Simulation summary

- fcc Pb (110), terminated by half a plane of Pb, with Pb beneath: r2SCAN meta-GGA γ_surf 0.35 J/m²; vs observed: Pb (fcc, Fm-3m): mean surface energy 0.56 J/m²
- cinnabar-type HgSe in P3221, As on Se's site: r²SCAN+rVV10 with HSE06 band edges (remark: further charges may be stable) emission FWHM at room temperature for electron capture in charge state 0 0.28 eV
- double perovskite InBa2SbO6 (100), O-terminated, with 2 Ba beneath, from the bulk band edges: HSE06 hybrid DFT E_vac − E_VBM 4.92 eV
- bulk 2H-MoS2, diffusion of interstitial Li, q = +1: HSE06 hybrid DFT (remark: this method missed its lab check) diffusion barrier in the (0 0 1) plane 0.45 eV
- Al2La4O9 (20-1) in P21/c, AlO2-terminated, with La4O5 beneath: r2SCAN meta-GGA γ_surf 1.12 J/m²
- CdYbNa2Sb2 (011) in Pmc21, Na-terminated, with Sb beneath and, on the other side, Na-terminated, with Yb beneath: r²SCAN+rVV10 averaged surface energy E_surf 0.63 J/m², mean direction-averaged surface stress (tensile positive) 0.0 N/m
- o-HfO2 in Pca21, La_{Hf}-F_{O} pair: r2SCAN meta-GGA energy of the lowest-lying structure found with net charge 0 and pair distance 4.8 Å, referenced to the closest pair 0.14 eV, energy of the lowest-lying structure found with net charge 0 and pair distance 4.94 Å, referenced to the closest pair 0.21 eV
- Ta3O7F (100) in Cmmm, terminated by 2 O, with Ta3O3F beneath: r2SCAN meta-GGA γ_surf 0.58 J/m²
- β-Mo2HfO8, Al_{Hf}: r²SCAN with HSE06 band edges unpaired-electron count n_unp at a net charge of +3 0.00, unpaired-electron count n_unp at a net charge of +2 1, unpaired-electron count n_unp at a net charge of +1 0.00, unpaired-electron count n_unp at a net charge of -1 0.00
- Na8CsB21O36 in I-4, N_{O}, at (x, y, z) = (0.07, 0.2, 0.53), Wyckoff 8g: r²SCAN with HSE06 band edges ZPL position for electron capture by a center of charge 0 3.84 eV, Franck–Condon shift for electron capture at charge 0 1.83 eV, mean phonon energy ħω for electron capture at q = 0 103 meV, classical NMP barrier (e⁻ capture, initial charge state 0) 0.55 eV, photoluminescence peak energy for radiative recombination of a conduction-band electron with the defect in charge state 0 2.01 eV, emission FWHM at room temperature for electron capture in charge state 0 1.04 eV
- Cd4OS3 (110) in Pmn21, S-terminated, with Cd and S beneath: r2SCAN meta-GGA γ_surf 0.48 J/m²
- Y3Al5O12 in Ia-3d, Ge migration by the interstitial mechanism, garnet, charge +4: r2SCAN meta-GGA (remark: r2SCAN's barrier changed by -0.59 eV from the smaller supercell to the larger, so it may not be converged in the cell's size; In r2SCAN a form with the displaced host atom further from the guest, or the host further rearranged, lies up to 0.6 eV below the lowest compact form) migration barrier for 3D diffusion 1.41 eV
- 4Hb-TaSe2 in P63/mmc: r²SCAN+rVV10 calculated Eg (with SOC) 0.00 eV; vs observed: TaSe2 (2H, P63/mmc): band gap 0 eV (a metal, no gap)
- ordered CuAlTe0.5Se1.5 (20-1) in C2, Se-terminated, with Al beneath, from the bulk band edges: r2SCAN meta-GGA EA 3.95 eV
- antiperovskite AlLa3N: r²SCAN+rVV10 La–N nearest-neighbor distance 2.54 Å, La–Al nearest-neighbor distance 3.59 Å
- Ag3PdSc4 in P4/mmm, V_{Ag}^×, 2h position, fractional coordinates 0.5, 0.5, 0.25, under silver-rich conditions: r2SCAN meta-GGA E_f (unrelaxed) 1.47 eV, change in total magnetic moment 0.0 μB